Y3HfAl8 (P3m1), on the lattice of Sc3HfAl8
functional: HSE06 hybrid DFT
calculated band gap: 0.00 eV

BaLaIr$_{2}$Ge$_{2}$ (P4mm)
functional: HSE06 hybrid DFT
remark: doubtful: it relaxed to a cell whose proportions differ from the given one's by over 8%
calculated band gap: 0.00 eV